DFT results

Compound & Symmetry & Case & Method & Remark & Result \\
\hline
CaAu$_2$Al & R-3m & - & MACE-MPA-0 (machine-learned potential) & - & polycrystalline shear modulus in the Voigt-Reuss-Hill approximation 27.14 GPa; E$_{VRH}$ 70.40 GPa; C$_{11}$ 122.4 GPa; C$_{12}$ 52.15 GPa; C$_{13}$ 38.61 GPa; C$_{33}$ 59.07 GPa \\
In$_3$Al$_3$As$_4$Sb$_2$ & C222 & neutral V$_{Sb}$ center, 24-atom supercell, referenced to the pure elements & PBEsol & - & formation energy E$_f$ 2.44 eV \\
Rh$_4$CoAl$_5$ & P4/mmm & Ru$_{Co}$ center, 1-in-4 replacement & r2SCAN & - & DOS near E$_F$ (about ±0.4 eV) 0.227 states/eV per atom; DOS spin polarization near E$_F$ 11.28 % \\
In4Ga2AlAs7 & R3m & neutral In vacancy (site 3 of 4), 56-atom cell, from the pure elements & HSE06 & doubtful: it includes the strain energy of another functional's geometry & formation energy E$_f$ 3.99 eV \\
Sr3CaAl8 & P3m1 & neutral Sr vacancy (next to 12 Al and 4 Sr), 36-atom cell, from the pure elements & r2SCAN & - & formation energy E$_f$ 1.82 eV \\
ordered Cs$_{0.8}$K$_{0.2}$Au & P4/mmm & - & WC & - & calculated smallest direct gap 1.076 eV \\
Ca4MgSn3 & C2/c & neutral Ca-on-Sn antisite (next to 8 Ca and 2 Sn), 32-atom cell & r2SCAN & doubtful & DOS near E$_F$ (about ±0.4 eV) 0.225 states/eV per atom \\
Cd3Hg2ZnTe6 & P1 & neutral Te vacancy (site 1 of 6), 36-atom cell & optB88-vdW & - & calculated largest energy gap near the Fermi level 0.926 eV; calculated E$_{gap}$ (HOMO-LUMO) 0.926 eV \\
PdCuSn & I4/mmm & (001) surface, 13.5 Å film & HSE06 & - & calculated band gap E$_g$ 0.00 eV \\
MgCd$_3$S$_3$Se & Cm & - & r2SCAN & - & formation energy -1.00 eV per atom \\
RbIF & I4/mmm & - & r²SCAN+SOC & - & formation energy -1.99 eV per atom \\
MgCd$_2$Zn$_2$Se$_5$ & R3m & neutral V$_{Se}$ center (next to 1 Cd and 3 Mg), 40-atom supercell, referenced to the pure elements & PET-OMAD-S (machine-learned potential) & - & formation energy E$_f$ 3.18 eV \\
RuBiPb & Fdd2 & - & PBEsol+DMFT & - & largest paramagnetic-state d-shell local moment at long times 0.164 μB; maximum short-time (τ = 0) d-shell moment 1.464 μB; ratio of the quasiparticle effective mass to the band mass 1.138 \\
Ag2In & P-6m2 & - & EV93 & doubtful & DOS near E$_F$ (about ±0.4 eV) 0.253 states/eV per atom \\
Sr2Pt3AgSn4 & P-4m2 & Ni substituting for Pt (4-fold site), 1 in 12 & SOGGA11 & doubtful: it includes the strain energy of another functional's geometry & substitution energy E$_{sub}$ 0.91 eV \\
In$_2$Ga$_2$P$_3$As & P3m1 & neutral In$_{P}$ center (site 5 of 6), calculated in a cell of 48 atoms & WC & doubtful & net μ$_{spin}$ per cell 0.111 μB; maximum spin magnetic moment on a single atom 0.009 μB \\